{"formula": "bare (110)-oriented molybdenum surface", "case": "surface Mo atom (bonded to H and 10 Mo, and to C of the adsorbate; level with the adsorbate-free surface's top heavy atom) beside intact adsorbed MgCp2, 0.89 nm⁻² coverage", "xc": "RPBE ΔSCF on r2SCAN+rVV10 geometries", "remark": "its lab check passed, but had no case like this; partly dissociated, with a bond stretched by over 18%", "EB(Mo 3d5/2) (EF = 0, calibrated to one experimental line) [eV]": 227.70, "Mo 3d5/2 core-level shift with respect to the substrate line [eV]": -0.19}